First-principles data

Formula	Space group	System	Functional	Remark	Calculated largest energy gap near the Fermi level [eV]
trigonal WMoSe2Te2	P3m1	Bi_Se defect (site 1 of 4), 1/16 substitution	r2SCAN+rVV10	doubtful	0.220